Within r2SCAN meta-GGA, Sn2SCl2 [Pnma, No. 62] is found to have a calculated direct band gap of 2.35 eV.

Ge2ICl7 [Cm] was studied in HSE06 hybrid DFT, where its calculated direct band gap equals 3.93 eV.

KLi2NbS4 [I-42m, No. 121] was studied in r2SCAN meta-GGA, where its calculated direct band gap equals 2.45 eV.

Within HSE06 hybrid DFT, Cs2Pt3Se4 [Fmmm, No. 69] is found to have a calculated direct band gap of 2.31 eV.

RbAl3Te5 [Cm] was studied in r2SCAN meta-GGA, where its calculated direct band gap equals 1.37 eV.

ZrSeCl3 [P2/c] was studied in HSE06 hybrid DFT, where its calculated direct band gap equals 2.40 eV.

Within HSE06 hybrid DFT, Li2BeSiO4 [Pc, No. 7] is found to have a calculated direct band gap of 8.32 eV.

Ba3Ga2N4 [Pnna, No. 52] was studied in HSE06 hybrid DFT, where its calculated direct band gap equals 2.74 eV.

Within HSE06 hybrid DFT, 3R-Lu2CCl2 is found to have a calculated direct band gap of 1.85 eV.

BaCdTe2 [P63mc, No. 186] was studied in r2SCAN meta-GGA, where its calculated direct band gap equals 0.95 eV.

K2Mg2TeO6 [C2/m] was studied in HSE06 hybrid DFT, where its calculated direct band gap equals 5.27 eV.

Within HSE06 hybrid DFT, S3BrCl [Pc, No. 7] is found to have a calculated direct band gap of 2.76 eV.

Within HSE06+D3, Na2ZnS2 [Ibam, No. 72] is found to have a calculated direct band gap of 3.76 eV, a density ρ of 2.96 g/cm^3 and an energy relative to competing phases of 21 meV per atom.

Within HSE06 hybrid DFT, LiCu3S2 [R3m] is found to have a calculated direct band gap of 0.95 eV and a density ρ of 5.00 g/cm^3.

Within HSE06 hybrid DFT, CsIF6 [R-3] is found to have a calculated direct band gap of 5.26 eV.

Within HSE06 hybrid DFT, KGaS2 [C2/c, No. 15] is found to have a calculated direct band gap of 4.24 eV.